{"formula": "ScVAu4", "sg": "P4/mmm", "xc": "DFT (r2SCAN)", "states at Fermi level with spin-orbit coupling [per eV per atom]": 0.23}
{"formula": "Au₁₂Zn₆In", "sg": "#148", "xc": "DFT (r2SCAN)", "states at Fermi level with spin-orbit coupling [per eV per atom]": 0.26}
{"formula": "Sc₄Al₃Sn", "sg": "#25", "xc": "DFT (r2SCAN)", "states at Fermi level with spin-orbit coupling [per eV per atom]": 0.82}
{"formula": "BaPtAuAl5", "sg": "Imm2", "xc": "DFT (r2SCAN)", "states at Fermi level with spin-orbit coupling [per eV per atom]": 0.25}